First-principles data

ωB97M-V//ωB97X-D3(BJ) gives gaseous NbI5 (name: niobium pentaiodide) a Nb 4d character of the excess-electron orbital in the relaxed anion of 68 %, an I 5p character of the excess-electron orbital in the relaxed anion of 28 % and a r_rms of the extra electron's orbital in the relaxed anion of 1.9 angstrom.
ωB97M-V//ωB97X-D3(BJ) gives gaseous [NbCl5]2 (name: niobium pentachloride dimer) a Nb 4d character of the excess-electron orbital in the relaxed anion of 69 %, a Cl 3p character of the excess-electron orbital in the relaxed anion of 25 %, a fraction of the excess-electron orbital not spanned by the occupied free-atom shells at the anion equilibrium geometry of 6 % and a r_rms of the extra electron's orbital in the relaxed anion of 1.6 angstrom.
ωB97M-V//ωB97X-D3(BJ) gives gaseous NbO2Cl (name: chlorodioxoniobium) a Nb 4d character of the excess-electron orbital in the relaxed anion of 54 %, a Nb 5s character of the excess-electron orbital in the relaxed anion of 29 %, an O 2p character of the excess-electron orbital in the relaxed anion of 10 %, a fraction of the excess-electron orbital not spanned by the occupied free-atom shells at the anion equilibrium geometry of 7 % and a r_rms of the extra electron's orbital in the relaxed anion of 1.6 angstrom.
ωB97M-V//ωB97X-D3(BJ) predicts that gaseous Nb(SiH3)Cl4 (name: tetrachloro(silyl)niobium) has a Nb 4d character of the excess-electron orbital in the relaxed anion of 73 %, a Cl 3p character of the excess-electron orbital in the relaxed anion of 21 %, a fraction of the excess-electron orbital not spanned by the occupied free-atom shells at the anion equilibrium geometry of 5 % and a r_rms of the extra electron's orbital in the relaxed anion of 1.6 angstrom.
ωB97M-V//ωB97X-D3(BJ) gives gaseous NbBr2 (name: niobium dibromide) (remark: a ground state's spin is unsure) a Nb 4d character of the excess-electron orbital in the relaxed anion of 80 %, a Br 4p character of the excess-electron orbital in the relaxed anion of 16 %, a fraction of the excess-electron orbital not spanned by the occupied free-atom shells at the anion equilibrium geometry of 4 % and a r_rms of the extra electron's orbital in the relaxed anion of 1.6 angstrom.
ωB97M-V//ωB97X-D3(BJ) gives gaseous Nb(NMe2)5 (name: pentakis(dimethylamido)niobium) a Nb 4d character of the excess-electron orbital in the relaxed anion of 75 %, a N 2p character of the excess-electron orbital in the relaxed anion of 15 % and a r_rms of the extra electron's orbital in the relaxed anion of 1.8 angstrom.
ωB97M-V//ωB97X-D3(BJ) gives gaseous NbEtCl4 (name: tetrachloro(ethyl)niobium) a Nb 4d character of the excess-electron orbital in the relaxed anion of 72 %, a Cl 3p character of the excess-electron orbital in the relaxed anion of 21 %, a fraction of the excess-electron orbital not spanned by the occupied free-atom shells at the anion equilibrium geometry of 6 % and a r_rms of the extra electron's orbital in the relaxed anion of 1.6 angstrom.
ωB97M-V//ωB97X-D3(BJ) predicts that gaseous NbF4(NHMe) (name: tetrafluoro(methylamido)niobium) has a Nb 4d character of the excess-electron orbital in the relaxed anion of 74 %, a F 2p character of the excess-electron orbital in the relaxed anion of 15 %, a fraction of the excess-electron orbital not spanned by the occupied free-atom shells at the anion equilibrium geometry of 8 % and a r_rms of the extra electron's orbital in the relaxed anion of 1.4 angstrom.
ωB97M-V//ωB97X-D3(BJ) predicts that gaseous Nb(SH)2 (name: bis(sulfanyl)niobium) (remark: a ground state's spin is unsure) has a Nb 4d character of the excess-electron orbital in the relaxed anion of 85 %, a Nb 5s character of the excess-electron orbital in the relaxed anion of 4 % and a r_rms of the extra electron's orbital in the relaxed anion of 1.6 angstrom.
ωB97M-V//ωB97X-D3(BJ) gives gaseous Nb(O)Me (name: methyloxoniobium) (remark: a ground state's spin is unsure) a Nb 4d character of the excess-electron orbital in the relaxed anion of 45 %, a Nb 5s character of the excess-electron orbital in the relaxed anion of 26 %, an O 2p character of the excess-electron orbital in the relaxed anion of 5 %, a C 2p character of the excess-electron orbital in the relaxed anion of 4 %, a fraction of the excess-electron orbital not spanned by the occupied free-atom shells at the anion equilibrium geometry of 18 % and a r_rms of the extra electron's orbital in the relaxed anion of 2.1 angstrom.
ωB97M-V//ωB97X-D3(BJ) gives gaseous Nb(O)H2 (name: dihydridooxoniobium) a Nb 4d character of the excess-electron orbital in the relaxed anion of 76 %, a Nb 5s character of the excess-electron orbital in the relaxed anion of 21 % and a r_rms of the extra electron's orbital in the relaxed anion of 1.6 angstrom.
ωB97M-V//ωB97X-D3(BJ) predicts that gaseous Nb(vinyl)F4 (name: tetrafluoro(vinyl)niobium) has a Nb 4d character of the excess-electron orbital in the relaxed anion of 72 %, a F 2p character of the excess-electron orbital in the relaxed anion of 15 %, a fraction of the excess-electron orbital not spanned by the occupied free-atom shells at the anion equilibrium geometry of 7 % and a r_rms of the extra electron's orbital in the relaxed anion of 1.4 angstrom.
ωB97M-V//ωB97X-D3(BJ) predicts that gaseous NbF5(PH3) (name: pentafluoro(phosphine)niobium) has a Nb 4d character of the excess-electron orbital in the relaxed anion of 68 %, a F 2p character of the excess-electron orbital in the relaxed anion of 20 %, a fraction of the excess-electron orbital not spanned by the occupied free-atom shells at the anion equilibrium geometry of 9 % and a r_rms of the extra electron's orbital in the relaxed anion of 1.4 angstrom.
ωB97M-V//ωB97X-D3(BJ) predicts that gaseous NbCl5(PH3) (name: pentachloro(phosphine)niobium) has a Nb 4d character of the excess-electron orbital in the relaxed anion of 67 %, a Cl 3p character of the excess-electron orbital in the relaxed anion of 27 %, a fraction of the excess-electron orbital not spanned by the occupied free-atom shells at the anion equilibrium geometry of 6 % and a r_rms of the extra electron's orbital in the relaxed anion of 1.7 angstrom.